hexagonal Zn₃Au₂CuHf₃ in P6̄2m by DFT (r2SCAN) => 400–700 nm absorption cross section per volume of a sphere in water in the small-particle limit 15 μm²/μm³, 700–1350 nm absorption cross section per volume of a sphere in water in the small-particle limit 3.6 μm²/μm³